Computed values

With HSE06-D3(BJ)//r²SCAN+rVV10 with a CCSD(T) cluster correction, we obtain for the reaction O-As(NMe2)2* + H2O → O-As(NMe2)(OH)* + HNMe2 (co-reactant's ligand exchange; following O-H* + As(NMe2)3 → O-As(NMe2)2* + HNMe2; the grafted As is bonded to one O of the surface) on α-cristobalite SiO2(101) at a hydroxyl coverage of 4.9 nm⁻² (one OH per silanol Si) (in-plane supercell area of 1.63 nm²) (remark: not checked against measurements) an adsorption energy before reaction (negative if bound) of -0.73 eV, a reaction energy (from the separated reactants to the separated products) of 0.12 eV and a reaction energy (from the separated reactants to the adsorbed products, before desorption) of 0.50 eV.